DFT results

Q: What does PBEsol give for Ge-substituted Pca2₁ ZrO₂, 6.25% of cation sites ((001) film, -1% biaxial strain, one Zr₃₀Ge₂O₆₄ SQS) (remark: not checked against measurements)?
A: The lattice constant a is 5.226 Å, the b-axis lattice parameter is 4.982 Å and the lattice constant c is 5.091 Å.

Task: estimate the rev-vdW-DF2//r2SCAN+rVV10 result for the reaction GeCl4 → GeCl3* + Cl* (opening one of the surface's Si-Si bonds) on Si(100)-(2×1) with two Cl per dimer, one on each dimer atom (slab cell with a surface area of 1.18 nm²) (remark: r2SCAN+rVV10 missed its lab check on barriers; a higher saddle may lie on the way; its electronic state is in doubt; the saddle covers only part of the step).
Answer: energy barrier with respect to the adsorbed state 1.91 eV and E_TS relative to the separated reactants 1.64 eV

Q: What does HSE06 give for N on O's site in amorphous In-Ga-Zn oxide (In:Ga:Zn = 2:1:1) (at an O site originally bonded to Ga at 1.86 Å, Ga at 1.90 Å, In at 2.05 Å, Fermi level at the conduction band minimum, against ½N2 and ½O2) (remark: a learned potential made the glass; not checked against measurements, and a related check on crystals missed; one site in one model)?
A: The formation energy in charge state +1 is 5.51 eV and the formation energy in charge state -1 is 4.12 eV.

Task: estimate the r2SCAN result for an O atom (bonded to 2 In and 1 Ga; 3.74 Å from the defect) at an O vacancy holding one H (charge +1; as H on metal; the missing O was bonded to 2 In and 1 Ga; nearest metals Ga at 2.0 Å, In at 2.1 Å, In at 2.7 Å, Ga at 3.0 Å and Zn at 3.3 Å) in amorphous InGaZnO₄ with a low mass density of 5.53 g cm⁻³ (remark: such values missed their lab check; a learned potential made the glass).
Answer: ¹⁷O QCC (C_Q) 3.90 MHz and EFG asymmetry parameter η 0.10

Q: What does r2SCAN give for Sn_{Al} in 2H-AlN (net charge -1 e)?
A: The average Bader charge of 3 N atoms 4.8 Å from the defect center is -2.39 e.

Q: What does r2SCAN-D4//ωB97X-D3(BJ) give for MoOF₄ + AlH(CH₃)₂ → MoH(O)F₃ + Al(CH₃)₂F (gas-phase ligand exchange) (remark: not checked against measurements)?
A: The ΔH_r(T = 298 K) is -68.6 kJ mol⁻¹.

Q: What does HISS give for missing O atom with N added, near the boundary of amorphous HfO₂ on amorphous InGa₃Zn₂O₈ (1.0 Å from interface 1 on the amorphous HfO₂ side) (remark: one site in one model; includes a wider rearrangement of the stack; a lower structure may be missing; not checked against measurements)?
A: The passivation energy with respect to molecular N₂ for E_F at midgap of amorphous InGa₃Zn₂O₈ (exothermic < 0) is 1.25 eV and the passivation reaction energy with NH₃ as source and 3/2 H₂ as by-product, E_F at mid-gap of amorphous InGa₃Zn₂O₈ (negative if exothermic) is 2.47 eV.

Q: What does HSE06 on r2SCAN geometries give for H-substituted SnO₂ (P42/mnm, O-site dopant fraction x = 3.12%, N_H = 1.7×10²¹ cm⁻³) (periodically doped with neutral impurities, r2SCAN cell parameters from before doping, excluding SOC) (remark: not checked against measurements)?
A: The free-electron density normalized to the dopant density (n/N_dop) is 1 and the calculated host bandgap before doping is 2.827 eV.

Task: estimate the BEEF-vdW on rev-vdW-DF2 geometries result for an ordered monolayer of the carboxylic acid C9H18O2 (R-COOH → RCOO* + ½ H2, R = octyl) on bare Ru(0001) (remark: not checked against measurements; a small difference, which magnifies errors).
Answer: differential reaction energy per molecule from 3.97 to 4.54 molecules/nm² (negative = favorable) -1.5 eV and differential reaction energy per molecule from 4.54 to 5.29 molecules/nm² (negative = favorable) -1.1 eV

Q: What does PBE0-D3(BJ)//ωB97X-D3(BJ) give for the gas-phase dissociative ionization e⁻ + ZrCl3(NHMe) → ZrCl2(NHMe) + Cl⁺ + 2 e⁻ (remark: not checked against measurements)?
A: The thermochemical onset at 0 K is 17.93 eV.

Q: What does r2SCAN+rVV10 give for a gain peak (mostly the Si-H stretch of SiH bonded to three C; the lower in wavenumber of 2 such) in the infrared difference spectrum (after less before, reacting groups only, field normal to the surface, 20 cm-1 line width) of the step Si-H* + HfCl4 → Si-HfCl3* + HCl on (0001)-oriented SiC (4H polytype) with one hydrogen atom bonded to each uppermost silicon atom (A_cell = 1.0 nm²) (remark: not checked against measurements; the product may have lower forms)?
A: The ΔI_IR gained per cell (equal-height single line) is 110 km/mol.

Task: estimate the r2SCAN+rVV10 result for a surface Hf atom (bonded to 6 O and H, and to C of the adsorbate; 1.5 Å below the adsorbate-free surface's top heavy atom) beside intact adsorbed Hf(NEtMe)4 on bare monoclinic HfO2(-111) (coverage 0.76 per nm²).
Answer: min. Hf-O bond distance 2.06 Å, longest Hf-O bond distance 2.14 Å, Hf–H bond length 2.24 Å and distance from surface Hf to the bonded C atom of the adsorbate 2.88 Å

Q: What does r2SCAN-D4//ωB97X-D3(BJ) give for the gas-phase dissociation MoCp2Me → MoCp2 + CH3 (remark: not checked against measurements)?
A: The BDE at 0 K is 1.67 eV.

Task: estimate the optB88-vdW//rev-vdW-DF2 result for TaCl₄* → TaCl₃* + Cl* on the N-terminated ε-TaN(101̄1) surface (remark: this method puts whole depositions too far uphill).
Answer: reaction energy relative to isolated adsorbed species, without coadsorbate interactions -0.72 eV

Task: estimate the r2SCAN+rVV10 result for a polar o-phase (Pca21) ZrO₂ (101) film with 8 layers of metal ions and vacuum on both sides (polar direction c, 37 Å² surface cell with 2 H⁺ attached to the negative face and 2 OH⁻ to the positive face) (remark: not checked against measurements; includes the effect of the field from its faces' net charge; it may have no barrier to the lower form; only metastable).
Answer: surface excess energy per unit area relative to the parent crystal and gaseous H₂O at 0 K, averaged over both sides 1.138 J/m^2, formation energy relative to monoclinic P21/c bulk and gas-phase H₂O at 0 K 364.0 meV per cation, reaction energy relative to the bare film per pair of charges added to the surfaces, with uptake of H₂O (negative if favorable) -2.326 eV and excess energy over the most stable geometry identified for the same slab 16 meV per cation

Q: What does rev-vdW-DF2 give for CH₂CHCH₂ on Mo(111)?
A: The q_Bader(ads) is -0.73 e, the change in work function due to adsorption of one adsorbate per 1.2 nm² is -0.23 eV and the highest harmonic vibrational frequency of the adsorbate is 3069 cm⁻¹.

Q: What does r2SCAN give for F-43m 3C-SiC with B impurities filling 6.25% of the C sites (N_B = 3.0×10²¹ cm⁻³) (periodically doped with neutral impurities, r2SCAN cell parameters from before doping, excluding SOC) (remark: not checked against measurements)?
A: The doping-induced energy shift of the bottom level of the split CB edge manifold is 0.119 eV, the spectral weight of the lowest CBM-derived level is 67 %, the doping-induced shift of the second-lowest level of the split conduction band edge is 0.183 eV and the spectral weight of the second-lowest level formed by splitting of the conduction band edge E_c is 33 %.

Task: estimate the r2SCAN+rVV10 result for SiH₄ adsorbate on a hydroxylated Y₂O₃(111) surface (bixbyite structure) with a bridging OH coverage of 3.1 per nm² (molecular adsorbate, areal density 0.52 nm⁻²).
Answer: deformation energy of the surface 0.34 eV, deformation energy of the adsorbate 1.00 eV, ΔE_int of the deformed adsorbate and slab -2.23 eV, non-local dispersion part of the adsorption energy -0.21 eV, ΔZPE_ads 0.06 eV and highest harmonic wavenumber of the adsorbate 1997 cm⁻¹

Task: estimate the PBE0-D3(BJ)//ωB97X-D3(BJ) result for the gas-phase dissociative ionization e⁻ + MoCp2(NH2)2 → MoCp(NH2)2⁺ + Cp + 2 e⁻ (remark: not checked against measurements; a ground state's spin is unsure).
Answer: thermochemical onset at 0 K 8.13 eV

Q: What does r2SCAN-D4//ωB97X-D3(BJ) give for the gas-phase DEA reaction SiHF₂Cl + e⁻ → SiF₂Cl + H⁻ (remark: not checked against measurements)?
A: The thermochemical onset at 0 K is 3.24 eV.

Task: estimate the rev-vdW-DF2 result for CHOH adsorbed on Si-terminated CoSi2(111) (remark: this method missed its lab check).
Answer: reaction energy to form it from the gases CH₄, H₂O and H₂ 1.57 eV

Q: What does LAK on r2SCAN geometries give for an In atom (bonded to 6 O; 3.44 Å from the defect) at interstitial H (charge +1; as a hydroxyl; nearest metals Ga at 2.5 Å, Ga at 2.6 Å, In at 2.7 Å, In at 3.0 Å and In at 3.0 Å) in amorphous In-Ga oxide (In:Ga = 1:1) (remark: such values missed their lab check, which had only other elements; a learned potential made the glass)?
A: The indium-115 quadrupolar coupling C_Q is -110 MHz.

Task: estimate the r2SCAN+rVV10 result for polar orthorhombic (Pca21) HfO2 with Al on 6.25% of the cation sites and Nb on 6.25% of the cation sites (stress-free, one quasi-random Hf28Al2Nb2O64 cell) (remark: not checked against measurements).
Answer: arithmetic mean of the Voigt and Reuss bulk moduli 206 GPa and G_VRH 110 GPa

Task: estimate the PBEsol result for the all-(111) fcc Cu/rock-salt TiN/fcc Cu junction with 7 atomic planes of Ti-terminated TiN (bottom layer first, near-coincidence cell with 13, 9 and 13 surface unit cells, strain no more than 1%, twist angles between neighbouring crystals' close-packed directions θ_1 = 14°, θ_2 = 14°, parallel lead orientations (no twin)) (remark: the same calculation in r2SCAN missed its lab check; an idealized interface).
Answer: work of adhesion between the TiN and the upper Cu 3.89 J/m^2